Simulation summary

| compound | symmetry | system | functional | distance from Si to Ga (the 4 nearest Ga) [Å] | stretching force constant between Si and Ga (the 4 nearest Ga) [eV/Å²] |
|---|---|---|---|---|---|
| zinc-blende gallium phosphide | #216 | silicon replacing phosphorus (SiP), charge -1 | HSE06 | 2.35 | 8.8 |